Q: What does DFT (r2SCAN) give for Hf3MoCu2 [Cmmm]?
A: The G-modulus is 50 GPa and the tensile modulus is 134 GPa.

Task: estimate the DFT (r2SCAN) result for Ba2TaO4 [I4/mmm].
Answer: G-modulus 57 GPa and tensile modulus 148 GPa

Task: estimate the DFT (r2SCAN) result for DyCoO3 [Pnma].
Answer: G-modulus 109 GPa and tensile modulus 281 GPa

Q: What does DFT (r2SCAN) give for Pu2In [P6_3/mmc]?
A: The G-modulus is 26 GPa and the tensile modulus is 66 GPa.